Calculated properties

| Formula | Case | Functional | Remark | Surface energy γ (chemical potentials midway between the pure elements' limits) [J m-2] |
|---|---|---|---|---|
| cobalt disilicide(113) surface | fluorite structure, unreconstructed, terrace ending in a whole Si-Co-Si layer, vicinal to (111), third lowest-energy edge termination in PBEsol at midway chemical potentials, whose least coordinated atom is Co with 4 neighbours, with 1 fewer Si atom per period than the crystal and its terraces would have | GGA-PBEsol | not checked against measurements | 2.59 |